With r2SCAN on r2SCAN+rVV10 geometries, we obtain for a Cl atom (bonded to Si of the surface) of reacted HfCl4 (split into Cl3FHf (with F from the slab, on F) and Cl (on Si)) on fluorine-terminated silicon (111) with one fluorine atom on each outermost silicon atom (0.87 nm⁻² coverage) (remark: an idealized termination; other products may be lower) a Bader charge of Cl (ground state) of -0.71 e, a Bader charge of Cl (with the core hole, counting its charge) of -0.01 e and an adsorbate's gain of Bader electrons with the core hole (which overstates the charge transfer) of 0.24.
With scalar-relativistic PBE0, we obtain for a single gas-phase pair of neutral H and Re atoms (state: lowest found, energy reference: free atoms) (remark: not checked against measurements) an interaction energy (0.07 Å apart) of 8175.0 eV, an interaction energy (0.1 Å apart) of 4657.3 eV, an interaction energy (0.125 Å apart) of 3190.2 eV, an interaction energy (0.15 Å apart) of 2286.2 eV, an interaction energy (0.2 Å apart) of 1272.0 eV and an interaction energy (0.25 Å apart) of 771.9 eV.
With DFT-r2SCAN, we obtain for an O atom (bonded to 3 In and 1 Ga; 3.72 Å from the defect) at interstitial H (charge +1; as a hydroxyl; nearest metals In at 2.4 Å, In at 2.8 Å, Zn at 2.8 Å, In at 2.8 Å and In at 2.9 Å) in amorphous multicomponent oxide with In, Ga and Zn cations in a mole ratio of 3:1:1 (remark: such values missed their lab check; a learned potential made the glass) a quadrupole coupling C_Q of ¹⁷O of -1.11 MHz and a field-gradient asymmetry η of 0.26.
Calculations on substitutional Fe on the In site in cubic indium oxide (charge +1, spin 2, on the In site with 6 O at a mean 2.19 Å, about C2 symmetry, nucleus: O with 1 Fe at 2.03 Å and 3 In at 2.17 to 2.24 Å, 2.03 Å from the atom with the most spin, mean of 2 alike) with DD-PBE0 on HSE06 geometries yield an isotropic ¹⁷O hyperfine coupling a of -4.39 MHz, an axial ¹⁷O hyperfine coupling b (A∥ = a + 2b) of 0.69 MHz, a quadrupole coupling eQVzz/h of ¹⁷O of -2.84 MHz and a net spin on the atom (in its Voronoi cell) of -0.012 electrons.
Calculations on a free-standing α-Al₂O₃(112̄0) slab (corundum, R3̄c) with 3 cation layers (indices defined for lattice constants 4.8, 4.8, 13.0 Å, nothing adsorbed) with r2SCAN+rVV10 (remark: not checked against measurements; it may have no barrier to the lower form; only metastable) yield a mean bond length in cation layer 1 (counted from the surface, mean of both faces) of 1.851 Å and a mean bond length in cation layer 2 (counted from the surface, mean of both faces) of 1.897 Å.
Calculations on polar orthorhombic (Pca21) Hf₀.₅Zr₀.₅O₂ with Mg on 3.12% of the cation sites and compensating vacancies on 1.56% of the O sites ((001)-oriented film, ε = -3% (biaxial), one Zr₁₆Hf₁₅MgO₆₃ special quasirandom structure, monodomain, x1 along the long cell axis, x3 along P referenced to fluorite) with DFT (LDA) (remark: not checked against measurements; functionals disagree widely) yield a piezoelectric constant d33,f of a clamped film (along its normal) of -0.88 pm/V.
With harmonic transition-state theory on r2SCAN+rVV10//rev-vdW-DF2, we obtain for the elementary step SiClI₂* + * → SiClI* + I* on tetragonal MoSi₂(112) with Si termination (remark: the same calculation in rev-vdW-DF2 missed its lab check on barriers) a log10 of the forward rate constant in s⁻¹ (200 °C) of 11.8, a log10 of the forward rate constant in s⁻¹ (300 °C) of 11.8, a log10 of the forward rate constant in s⁻¹ (400 °C) of 11.9 and a log10 of the backward rate constant in s⁻¹ (300 °C, per site at unit coverages) of 7.3.
With TASK, we obtain for a near-interface O vacancy with added NH, for a-Al₂O₃ on a-InGaZnO₄ (d_int = 2.0 Å (in a-Al₂O₃, from interface #1)) (remark: one site in one model; a metastable level in HSE06; the glass itself may hold the carrier; the same calculation in HSE06 missed its lab check) a transition level above valence band of amorphous InGaZnO4 (+1/0) of 0.28 eV.
With CCSD(T)//ωB97X-D3(BJ), we obtain for the gas-phase dissociative ionization e⁻ + F3NO → NF3 + O⁺ + 2 e⁻ (remark: not checked against measurements) a thermochemical threshold energy at 0 K of 16.30 eV.
Calculations on the N-vacancy pair (N_O–V_O) in monoclinic hafnium oxide [P2₁/c] (most stable configuration of each charge state) with DFT-r2SCAN (remark: the supercell may bias an open shell's anisotropy; not checked against measurements) yield a lowest principal value of the elastic dipole (positive if it expands the crystal) (charge 0) of -1.2 eV, a middle principal value of the elastic dipole (positive if it expands the crystal) (charge 0) of -0.4 eV and a highest principal value of the elastic dipole (positive if it expands the crystal) (charge 0) of 1.5 eV.
With optB88-vdW//rev-vdW-DF2, we obtain for CO adsorbed on Ru(0001) already carrying 11.8 O adatoms per square nanometre (A = 1.02 nm²) (remark: the same calculation in rev-vdW-DF2 missed its lab check on clean surfaces) an adsorption energy (negative if bound) of -1.62 eV and a change in adsorption energy from the clean surface (positive if weaker) of 0.37 eV.
Calculations on the reaction C2H5S* → C2H4 + SH* at a full inhibitor layer of diethyl sulfide (bound by Et2S → C2H5S* + C2H5*; 2.7 per nm²) on clean W(110) (supercell area of 1.48 nm²) with r2SCAN+rVV10 yield a Bader charge of the reacting S atom at the transition state of -0.88 e and a Bader charge of the reacting H atom at the transition state of 0.12 e.
With DFT-r2SCAN, we obtain for nickel interstitial in amorphous Si₃N₄ (energetically preferred site of each cell, arithmetic mean over cells) (remark: not checked against measurements; a learned potential made the glass; the guest binds to a flaw of the glass in some cells; charge or spin leaves the guest in some cells) a transition level above valence band (0/-1) of 2.20 eV.
Calculations on chlorine interstitial defect in amorphous In-Ga-Zn oxide of metal composition In:Ga:Zn = 4:2:3 (at a site where it rests at charge -1 as a chloride ion, with Cl bonded to Zn at 2.56 Å, In at 2.60 Å, Zn at 2.82 Å, In at 2.98 Å, Fermi level at the conduction band minimum, against ½Cl2) with DFT-HSE06 (remark: a learned potential made the glass; not checked against measurements; one site in one model; includes a lasting rearrangement of the glass) yield a formation energy (charge -1) of -0.20 eV.
Calculations on the CH₃C(O)NCH₂ + O → CH₃C(O)NCH + OH reaction with all species adsorbed on Rh(111) with harmonic transition-state theory on r2SCAN+rVV10//rev-vdW-DF2 (remark: the same calculation in rev-vdW-DF2 missed its lab check on barriers; the slab's lower magnetic state isn't used) yield a log10 of the forward rate constant in s⁻¹ (200 °C, per site at unit coverages) of -2.5, a log10 of the forward rate constant in s⁻¹ (300 °C, per site at unit coverages) of 0.3, a log10 of the forward rate constant in s⁻¹ (400 °C, per site at unit coverages) of 2.3 and a log10 of the backward rate constant in s⁻¹ (300 °C, per site at unit coverages) of 2.1.
With r2SCAN+rVV10, we obtain for an isolated Mo adatom on Cu(100) under 1.5% biaxial tensile strain (remark: not checked against measurements) a hopping diffusion barrier in the easiest direction of 0.457 eV and a barrier for exchange with a surface atom of 0.774 eV.
Calculations on a bilayer of WSSe (S-W-Se from the bottom) on WSSe (Se-W-S from the bottom) sliding from AbA BcB to AbA CaC stacking (stacking written from the bottom layer up, anion sites capitalized) with DFT (LDA) (remark: not checked against measurements; the LDA lacks long-range dispersion) yield an interlayer binding energy of 12.67 meV/Å².
With DFT-HSE06, we obtain for a Zr atom (bonded to 6 O at 2.02 to 2.45 Å; 4.8 Å into the amorphous ZrO2 from the SiO2/ZrO2 interface nearest the channel's upper face) in a stack of (001) silicon with ZrO₂ over an interlayer of SiO₂ (remark: one small model of the interface) an intrinsic-atomic-orbital (IAO) charge of Zr (ground state) of 1.63 e.
Calculations on Co at an interstitial site in orthorhombic tantalum(V) nitride [Cmcm] (Δμ_i = 0 for all elements, relative to the elemental phases) with r2SCAN with HSE06 band edges (remark: a lower state may be missing; not checked against measurements) yield a formation energy with Fermi level in mid gap of 0.23 eV and a most stable charge with Fermi level in mid gap of 1 e.
With DFT-r2SCAN, we obtain for an In atom (neighbours O at 2.11, 2.14, 2.14, 2.23 and 2.25 Å; nearest metal In at 2.96 Å; 3.76 Å from the defect) at an O vacancy (charge +2; the missing O was bonded to 4 In and 1 Ga; nearest metals Ga at 2.2 Å, In at 2.2 Å, In at 2.4 Å, In at 2.5 Å and In at 2.6 Å) in amorphous oxide of In and Ga in the atomic ratio 3:1 (remark: not checked against measurements; a learned potential made the glass; includes a lasting rearrangement of the glass; without the cell's charged background, about 0.2 eV higher per unit of positive charge; with the core hole its sign may differ) an initial-state In 1s binding-energy shift (relative to its element's mean in the defect-free film) of 0.57 eV and an initial-state In 1s binding-energy shift (relative to the same atom without the defect) of 0.60 eV.
With r2SCAN+rVV10, we obtain for the etch step *ZrF + HF(g) → *ZrF-F + H (on 1 O) (HF splitting its H-F bond; once the site has reacted with 1 HF) on bare m-ZrO₂(1̄11) surface (cell area 1.33 nm²) (remark: not checked against measurements; a higher saddle may lie on the way; the saddle covers only a later part of the step; the saddle covers only part of the step) a reverse barrier of 0.07 eV.
With PBEsol on HSE06 geometries, we obtain for substitutional Y on the Si site in beta-silicon nitride [P6₃/m] (charge 0, spin 1/2, about Cs symmetry, nucleus: Si with 4 N at 1.65 to 1.78 Å, 3.72 Å from the atom with the most spin, mean of 2 alike) a net spin on the atom (in its Voronoi cell) of 0.001 electrons.
With DFT-r2SCAN, we obtain for an O atom (bonded to 2 In, 1 Ga and 1 Zn; 2.88 Å from the defect) at interstitial H (charge +1; as a hydroxyl; nearest metals In at 2.5 Å, Ga at 2.7 Å, In at 2.7 Å, In at 2.8 Å and In at 3.1 Å) in amorphous multicomponent oxide with In, Ga and Zn cations in a mole ratio of 2:1:1 (remark: such values missed their lab check; a learned potential made the glass) a quadrupole coupling C_Q of ¹⁷O of -0.92 MHz and a field-gradient asymmetry η of 0.64.
With DFT-r2SCAN, we obtain for Pt interstitial migration in germanium-I (path: the lowest for long-range travel, charge 0) (remark: this method missed its lab check) a lowest principal value of the saddle's elastic dipole less the ground state's orientation average (positive if it expands the crystal) of -3.9 eV, a middle principal value of the saddle's elastic dipole less the ground state's orientation average (positive if it expands the crystal) of -2.6 eV and a highest principal value of the saddle's elastic dipole less the ground state's orientation average (positive if it expands the crystal) of 2.8 eV.